HSE06 predicts that a rhombohedral LaSSeY(11-20) slab (R3m, no. 160) (film 4.0 angstroms in thickness) has a work function of 2.6 eV.